unsupported (110) nanosheet comprising 8 cationic layers of orthorhombic Pca21-HfO$_{2}$, polar c axis, 3 O adsorbed as peroxide per 36 Å² cell on each surface
functional: r²SCAN+rVV10
remark: not checked against measurements
spacing between cation layers 7 and 8 (counted from the face with the higher vacuum level): 1.567 Å

unsupported (101) nanosheet comprising 12 cationic layers of orthorhombic Pca21-Hf$_{0.5}$Zr$_{0.5}$O$_{2}$, polar axis: c, ordering: alternate Hf and Zr planes, adsorbates per 37 Å²: 1 OH⁻ on positive face, 1 H⁺ on negative face
functional: r²SCAN+rVV10
remark: not checked against measurements
spacing between cation layers 7 and 8 (counted from the polarization's positive face): 1.812 Å
spacing between cation layers 8 and 9 (counted from the polarization's positive face): 1.830 Å
spacing between cation layers 9 and 10 (counted from the polarization's positive face): 1.791 Å
spacing between cation layers 10 and 11 (counted from the polarization's positive face): 1.908 Å
spacing between cation layers 11 and 12 (counted from the polarization's positive face): 1.630 Å

a free-standing (101) film of 8 cation layers cut from polar orthorhombic (Pca21) ZrO2, polar axis c, with 1 × (NH2⁻ added on the positive face and H⁺ added on the negative face) per 37 Å² cell
functional: r²SCAN+rVV10
remark: not checked against measurements
spacing between cation layers 7 and 8 (counted from the polarization's positive face): 1.637 Å